DFT results

Within r2SCAN, harmonic, Nd<sub>3</sub>Cu<sub>4</sub>Sn<sub>4</sub> (Immm, No. 71) is found to have a ⟨F⟩_Sn (r²SCAN) of 123 N/m.